Computed values

Calculations on Bi2SbTe3 (space group P3m1) (-1.2% uniaxial strain along [1-100]) with PBE+D3(BJ) yield an energy relative to the unstrained cell of 0.736 meV/atom and a uniaxial stress, positive in tension of -0.590 GPa. With PET-MAD-S 1.6 (machine-learned potential), we obtain for Zr₂Hf₃N₅ (space group R3̄m) (+2% biaxial strain parallel to (0001), zero out-of-plane strain) an energy relative to the unstrained cell of 14.18 meV/atom and a mean in-plane stress, positive in tension of 9.225 GPa. Calculations on Al₃Ga₂P₂As₃ (space group Imm2) (-3% biaxial strain parallel to (100), zero out-of-plane strain) with GFN1-xTB (tight binding) yield an energy relative to the unstrained cell of 21.00 meV/atom and a mean in-plane stress, positive in tension of -5.423 GPa. With DFT (PBE), we obtain for hexagonal TiBaO₃ (space group P6₃/mmc) (+6.75% shear, axes [0001] and [11̄00]) an energy relative to the unstrained cell of 11.25 meV/atom and a shear stress of 4.044 GPa.